{"formula": "Sc3N2", "sg": "P-3m1", "xc": "WC", "density of states within about 0.2 eV of the Fermi energy [states/eV per atom]": 0.317}